{"compound": "Hf₄WN₄ (100)", "space_group": "I4/m", "method": "DFT (r2SCAN)", "surface energy [J/m²]": 2.2}
{"compound": "TiPtSi (100)", "space_group": "Pnma", "method": "DFT (r2SCAN)", "surface energy [J/m²]": 2.4}
{"compound": "A15 Mo₃Os (110)", "method": "DFT (r2SCAN)", "surface energy [J/m²]": 3.2}
{"compound": "Sr₃Ag₆Cd₅ (100)", "space_group": "Immm", "method": "DFT (r2SCAN)", "surface energy [J/m²]": 0.7}
{"compound": "Y₃PdAl₃Si₂ (202̄1)", "space_group": "P6̄2m", "method": "DFT (r2SCAN)", "surface energy [J/m²]": 1.4}
{"compound": "MgBeSn2P4", "space_group": "I-4", "system": "(211) surface", "method": "r²SCAN+rVV10", "surface energy [J/m²]": 1.0}
{"compound": "DyPdZn", "space_group": "P-62m", "system": "(11-20) surface", "method": "DFT (r2SCAN)", "surface energy [J/m²]": 1.3}
{"compound": "Fe₃Ni₂ (103)", "space_group": "P4/mmm", "method": "DFT (r2SCAN)", "surface energy [J/m²]": 2.5}
{"compound": "Te₄O₉ (0001)", "space_group": "R3̄", "method": "r²SCAN+rVV10", "surface energy [J/m²]": 0.3}
{"compound": "V₅GaC₂ (0001)", "space_group": "P6₃/mmc", "method": "r²SCAN+rVV10", "surface energy [J/m²]": 2.9}
{"compound": "Zr₃P (100)", "space_group": "P4₂/n", "method": "DFT (r2SCAN)", "surface energy [J/m²]": 2.0}
{"compound": "MgPd₃Sn (100)", "space_group": "C2/c", "method": "DFT (r2SCAN)", "surface energy [J/m²]": 1.1}
{"compound": "Gd2ReC2", "space_group": "Pnma", "system": "(010) surface", "method": "r²SCAN+rVV10", "surface energy [J/m²]": 1.6}
{"compound": "B2 TiCo (211)", "method": "DFT (r2SCAN)", "surface energy [J/m²]": 2.6}
{"compound": "monoclinic gadolinium oxide (201̄)", "space_group": "C2/m", "method": "DFT (r2SCAN)", "surface energy [J/m²]": 0.9}
{"compound": "YAB (YAB)", "system": "(112̄3) surface plane", "method": "DFT (r2SCAN)", "surface energy [J/m²]": 1.3}